Compound	Symmetry	Method	Calculated energy band gap [eV]
MgCr5O8	F-43m	PBEsol+SOC	0.0
CuAuSn8	C222	TM	0.0